First-principles data

compound, case, method, remark, result
clean β-Si3N4(0001) surface, "N atom (bonded to 3 H, and to Si of the surface; donating 2 H bonds to N) of intact adsorbed NH3, coverage 0.67 per nm²", HSE06 ΔSCF on r²SCAN+rVV10 geometries, "its lab check passed, but had no case like this; the surface is metastable, as it has a lower form", binding energy E_b of the nitrogen 1s level with respect to the vacuum level of the surface without adsorbates (calibrated to one measured line) 406.37 eV; N 1s CLS relative to the substrate component 3.71 eV
α-cristobalite SiO2(101) with 4.9 F per nm², "N atom (bonded to 2 C, and to Si of the surface) of intact adsorbed pyridine, coverage 0.61 per nm²", HSE06 ΔSCF on r²SCAN+rVV10 geometries, "its lab check passed, but had no case like this", binding energy E_b of the nitrogen 1s level with respect to the vacuum level of the surface without adsorbates (calibrated to one measured line) 406.39 eV